Calculated properties

Formula & Symmetry & Case & Theory & Remark & Result \\
\hline
GdInPd6Y & P3m1 & - & hybrid DFT (HSE06) & - & V/N 19.0 Å³/atom \\
Y4SiAs2Se & I-4m2 & - & MACE-MPA-0 (machine-learned potential) & - & shear modulus (VRH average) 46.79 GPa; Young's modulus (Voigt–Reuss–Hill average) 115.2 GPa; C11 166.2 GPa; C12 24.24 GPa; C13 23.36 GPa; C33 167.4 GPa \\
Au5Pd7 & C2/m & (100)-oriented surface, 12.8 Å thick layer & GAM & - & calculated energy band gap 0.00 eV \\
TlNi3O6 & C2/m & (100) surface, 9.4 Å film & GAM & - & work function 6.18 eV \\
SSe3Zr2 & - & point defect P(Se) (site 3 of 3) in a sheet, 1 out of 18 & hybrid DFT (HSE06) & doubtful: the k-mesh, or the interpolation on it, may be too coarse & calculated largest E_g near the Fermi energy 1.159 eV \\
AuCaGa2Pd & P4/nmm & (100)-oriented surface, 8.4 Å thick layer & DFT-PBEsol & - & work function 3.92 eV \\
TiCu4ZnAl2 & P4/mmm & Au substituting for Zn, 1 in 4 & DFT-PBEsol & - & density of states N(E) averaged over approximately E_F ± 0.4 eV 0.422 states/eV per atom \\
PtZn3 & Pmmn & (100) surface, 8.7 Å film & optB86b-vdW & - & work function 4.88 eV \\
Al4O12TiZr2 & R-3 & - & rigid-ion Morse (force field) & - & shear modulus (VRH average) 123.4 GPa; Young's modulus (Voigt–Reuss–Hill average) 317.3 GPa; C11 447.4 GPa; C12 174.3 GPa; C13 156.2 GPa; C33 369.6 GPa \\
Mn5MoV4 & P4/mmm & (110)-oriented surface, 4.0 Å thick layer & DFT (r2SCAN) & doubtful & density of states N(E) averaged over approximately E_F ± 0.2 eV 1.084 states/eV per atom \\
CdZn5O6 & P31m & neutral Cd-on-Zn antisite (site 2 of 2), 36-atom cell & DFT (r2SCAN) & - & mean radial shift ⟨Δr⟩ of the defect's first neighbours (negative if inward) 0.188 Å; largest atomic shift in the host crystal 0.196 Å \\
S3Se2TeZr3 & P3m1 & point defect P(Se) (site 2 of 2), 12.5% P substitution & rVV10 & - & density of states N(E) averaged over approximately E_F ± 0.4 eV 0.220 states/eV per atom \\
BaLaPd2P2 & P-3m1 & (11-20) surface, 6.3 Å film & DFT (r2SCAN) & - & density of states N(E) averaged over approximately E_F ± 0.2 eV 0.667 states/eV per atom \\
As2Nb5P4Ta & P1 & point defect As(Nb)^0 (site 3 of 5), 48-atom supercell, elemental reference states & DFT (r2SCAN) & - & E_form 4.29 eV \\
CdI2-type CaI2 & - & two-dimensional crystal, 4L & HSE06+D3 & - & VBM depth below vacuum 7.30 eV \\
Sr2CaPt6PdB2 & P-1 & neutral Sr vacancy, 36-atom cell & DFT (r2SCAN) & - & density of states N(E) averaged over approximately E_F ± 0.4 eV 0.279 states/eV per atom \\
Se2Te2TiZr & P2/m & two-dimensional crystal, 3L & r²SCAN+D3(BJ) & - & density of states N(E) averaged over approximately E_F ± 0.2 eV 0.222 states/eV per atom \\
LaMg4Y & F-43m & point defect Li(Mg), 1 out of 32 & DFT (r2SCAN) & - & a-axis lattice constant 8.662 Å; average distance from the impurity site to the 6 nearest atoms 3.027 Å; relative change in volume per atom -0.261 % \\
HgS3Se2Zn4 & Imm2 & - & Stillinger-Weber (force field) & - & lowest zone-center optical phonon frequency (negative if imaginary) 46.66 cm^-1 \\
Cu4NaS3Se & P3m1 & - & DFT (r2SCAN) & - & E_f -0.48 eV atom⁻¹ \\
Hf5TiZr3 & P-62m & - & DFT (r2SCAN) & - & density of states N(E) averaged over approximately E_F ± 0.4 eV 0.902 states/eV per atom; enthalpy of mixing ΔH_mix from the P6/mmm end members TiZr8 and TiHf8 -13.68 meV atom⁻¹ \\
BiInTe2 & R-3m & - & DFT (LDA) & - & calculated energy band gap 0.00 eV \\
Cd6Se5Te & P31m & (10-10) surface, 6.5 Å film & DFT (r2SCAN) & - & VBM depth below vacuum 5.96 eV \\
La6IrTe2 & P31m & neutral Te vacancy, 27-atom cell, from the pure elements & hybrid DFT (HSE06) & doubtful: it includes the strain energy of another functional's geometry & E_form 4.65 eV \\